| crystal | symmetry | case | experiment | functional | result |
|---|---|---|---|---|---|
| Sr$_2$Ag$_2$SeTeF$_2$ | P4mm | - | - | AM05 | shear modulus (Hill average) 28.05 GPa; Young's modulus (Hill average) 72.86 GPa; elastic constant C11 110.9 GPa; elastic constant C12 38.33 GPa; elastic constant C13 46.44 GPa |
| Tl$_3$SbS$_3$ | Cm | - | - | DFT-r2SCAN | lowest optical phonon at the zone centre (negative if imaginary) -32.11 cm⁻¹ |
| Hf$_5$ZrO$_3$ | P31m | - | - | DFT-r2SCAN | formation energy -1.9 eV/atom |
| TlSnGaF$_6$ | P3 | - | - | rVV10 | volume 16 Å³/atom |
| SnTe | Pnma | -3% biaxial strain in the (100) plane | unstrained SnTe (Fm-3m): density = 6.45 g/cm³ (298 K) | r2SCAN+rVV10 | lattice constant a 12.35 Å; lattice constant b 4.288 Å; lattice constant c 4.626 Å; density 6.679 g/cm³; mean distance to the nearest neighbour 2.956 Å; shortest distance from Te to its first shell of neighbours 2.956 Å |
| ZnSbAs$_2$ | Cm | - | - | DFT-PBEsol | bulk modulus 65 GPa |
| TiNbGe | P4/nmm | - | - | DFT-PBEsol | lowest optical phonon at the zone centre (negative if imaginary) 97.01 cm⁻¹; resistivity from phonons at 300 K (in the basal plane) 15.51 μΩ cm; resistivity from phonons at 300 K (along c) 42.09 μΩ cm; electron-phonon coupling constant λ 0.297; electrons' mean free path at 300 K 6.620 nm |
| LaAlGe | I4$_1$md | - | - | DFT-r2SCAN | density of states within about 0.2 eV of the Fermi level 0.152 states/eV per atom |
| Sn$_7$Ge$_6$Pb$_3$ | Pm | - | - | DFT-PBEsol | formation energy 0.1 eV/atom |
| Hf$_3$NbCN$_2$ | I4mm | - | - | DFT-r2SCAN | lattice constant a 4.511 Å; lattice constant c 9.097 Å; density 11.99 g/cm³; mean distance to the nearest neighbour 2.208 Å |
| BaMgAu$_2$Ga | I$\bar{4}$m2 | - | - | DFT-PBEsol | elastic constant C33 78.52 GPa; elastic constant C44 25.68 GPa; Drude plasma energy (mean over directions) 4.728 eV; Drude plasma energy (in the basal plane) 5.162 eV; Drude plasma energy (along c) 3.712 eV; resistivity times mean free path, ρλ (mean over directions) 14.73 10⁻¹⁶ Ω m² |
| Mg$_2$Pt$_4$Zn$_2$B | I4/mmm | - | - | DFT-HSE06 | density of states within about 0.2 eV of the Fermi level 0.229 states/eV per atom |
| LuAu$_2$AgGa$_2$ | P$\bar{3}$m1 | - | - | MACE-MPA-0 (machine-learned potential) | formation energy -0.5 eV/atom |
| cubic SrTiO$_3$ | - | +3.38% [110]/[001] shear strain | - | DFT (LDA) | energy relative to the unstrained cell 5.068 meV/atom; shear stress 4.207 GPa |
| Rb-Li-Bi compound RbLi₂Bi | R3̄m, #166 | - | - | PET-MAD-S 1.6 (machine-learned potential) | shear modulus (Hill average) 11.06 GPa; Young's modulus (Hill average) 26.60 GPa; elastic constant C11 53.99 GPa; elastic constant C12 7.03 GPa; elastic constant C13 1.12 GPa; elastic constant C33 21.88 GPa |
| NbPt2 | Immm | +3% uniaxial strain along [010], other dimensions held | - | DFT-r2SCAN | lowest optical phonon at the zone centre (negative if imaginary) 93.75 cm⁻¹ |